With rev-vdW-DF2, we obtain for cleavage of hydrogen from surface-bound CH₂NH₂, with CH₂NH and H both staying adsorbed, on Al₃Ta(110) terminated by aluminum (remark: this method missed its lab check) an activation barrier from the adsorbed reactant of 1.12 eV.

Calculations on Ir_Zr in t-zirconium(IV) oxide with DD-RSH-CAM (remark: spin-orbit coupling matters here, and is left out; less sure for a partly filled d or f shell; an unsure finite-size correction) yield a transition level above valence band (+7/+6) of 1.37 eV and a transition level below conduction band (+7/+6) of 5.29 eV.

Calculations on perovskite LaAlO3 ((110) film at +2% biaxial strain, space group C2/c, pseudocubic axes a ≤ b, single domain at 0 K and fixed strain) with DFT (LDA) (remark: not checked against measurements) yield a permittivity between fields of ±1 MV/cm (normal to the film) of 25.6, a polarization induced by 1 MV/cm (normal to the film) of 2.18 μC/cm² and an energy density stored at 1 MV/cm (normal to the film) of 1.09 J/cm³.

With harmonic transition-state theory on rev-vdW-DF2, we obtain for scission of surface-bound CH₃OH into surface-bound CH₃ and OH on Rh(111) (remark: this method missed its lab check on barriers) a log10 of the forward rate constant in s⁻¹ (200 °C) of -5.7, a log10 of the forward rate constant in s⁻¹ (300 °C) of -2.5, a log10 of the forward rate constant in s⁻¹ (400 °C) of -0.2, a log10 of the backward rate constant in s⁻¹ (300 °C, per site at unit coverages) of -4.9 and a log10 of the reaction probability per collision from the gas (300 °C) of -13.1.

With ωB97M-V//ωB97X-D3(BJ), we obtain for the gas-phase dissociation MoCl4(OMe)⁺ → MoCl3(OMe) + Cl⁺ (remark: not checked against measurements; far from the other functionals) a dissociation energy at 0 K of 6.38 eV.

With optB86b-vdW, we obtain for a 3-layer stack of α-In2Se3 (fourfold side down) in AbBcA CbBaC AbBcA stacking (sites lettered from the bottom, anions in capitals) (remark: not checked against measurements; rough, as the gap is nearly or fully closed) an interlayer binding energy (per interface) of 20.61 meV/Å², an electrostatic potential step (vacuum above minus below) of -2359.4 mV and an out-of-plane 2D polarization (positive upward) of -20.891 pC/m.

With PBE0-D3(BJ), we obtain for the gas-phase reaction SnF(OH)3 → SnF(OH)2 + OH (remark: not checked against measurements) a bond dissociation enthalpy at 298 K of 349.0 kJ/mol and a reaction entropy at 298 K and 1 bar of 145 J/(mol K).

Calculations on gaseous SnMe3(OMe) (name: methoxotrimethyltin) with ωB97M-V without VV10//ωB97X-D3(BJ) (remark: not checked against measurements) yield a mean static electronic polarizability of 14.1 Å³.

With rev-vdW-DF2 with spin-orbit coupling, we obtain for a 3 ML film of WSe₂ with layer sequence (AbA)(BcB)(CaC) (sites lettered from the bottom, anions in capitals, doped by two symmetric gates, carriers at 300 K, atoms held fixed) (remark: not checked against measurements) a share of the carriers on layer 1 from the bottom with 0.3×10¹³ holes per cm² of 0.08, a share of the carriers on layer 2 from the bottom with 0.3×10¹³ holes per cm² of 0.28, a share of the carriers on layer 3 from the bottom with 0.3×10¹³ holes per cm² of 0.64, a share of the carriers on layer 1 from the bottom with 0.3×10¹³ electrons per cm² of 0.39, a share of the carriers on layer 2 from the bottom with 0.3×10¹³ electrons per cm² of 0.44 and a share of the carriers on layer 3 from the bottom with 0.3×10¹³ electrons per cm² of 0.16.

Calculations on CCHCHCHCHC adsorbed on the Ir (111) facet with rev-vdW-DF2 yield a shortest bond from adsorbate C to surface Ir of 2.00 Å and a longest C-C bond length within the adsorbate of 1.50 Å.

Calculations on an In atom (bonded to 6 O at 2.14 to 2.37 Å) in amorphous oxide with a metal composition of In:Ga:Zn = 2:2:1 (defect-free, quenched sample 7) with LAK on r2SCAN geometries (remark: such values missed their lab check, which had only other elements; a learned potential made the glass) yield a quadrupole coupling C_Q of ¹¹⁵In of -131 MHz.

With a mean-field microkinetic model on r2SCAN+rVV10//rev-vdW-DF2 (worse than guessing on published processes), we obtain for thermal atomic layer deposition of ruthenium from Ru(2,4-dimethylpentadienyl)2 and N₂O on the Ru(0001) surface (doses: 10 Pa for 2 s then 100 Pa for 10 s, with 5 s purges, dmpd: 2,4-dimethylpentadienyl) (remark: this model missed its lab check; the model has no sink for the precursor's carbon, so any that stays limits growth; no sign that the precursor is stable) a highest temperature of the ALD window (scanned from 50 to 400 °C) of 400 °C.

With DFT-r2SCAN, we obtain for Ru substituting for Ti at the (011) twin boundary in C54 TiSi2 (0.88 solute atoms per nm², with a the shortest axis and c the longest) (remark: the solute's site lies off the boundary plane) a shortest Ru-Si distance of 2.46 Å, a Bader charge of the Ru solute of -0.71 e and an expansion normal to the boundary, relative to the clean one of -0.02 Å.

Calculations on a surface C atom (bonded to 3 H, and to C of the adsorbate; 0.8 Å below the adsorbate-free surface's top heavy atom) beside reacted C2H4 (turned into C3H7 (with CH3 from the slab, on Si)) on CH₃-functionalized a-SiO₂ with 4.1 Si-CH₃ sites per nm² (coverage 0.69 per nm²) with r2SCAN ΔSCF on r2SCAN+rVV10 geometries (remark: its lab check passed, but had no case like this; one small patch, and a learned potential made the glass; other products may be lower) yield a core-level C 1s binding energy (from the vacuum level of the adsorbate-free surface, calibrated to one measured line) of 289.53 eV.

Calculations on Ru_Al in aluminium (Fm-3m, no. 225) (108-site supercell) with DFT-r2SCAN yield a magnetic moment of Ru of 0.00 μB.

With binary-encounter-Bethe (BEB) theory on Hartree-Fock orbitals with an ωB97M-V threshold, we obtain for gaseous CoCl2(PH3) (name: dichloro(phosphine)cobalt) (remark: not checked against measurements; Hartree-Fock's electronic state may differ from DFT's) a peak total electron-impact ionization cross section of 13.3 Å² and an electron energy at the peak of the ionization cross section of 72 eV.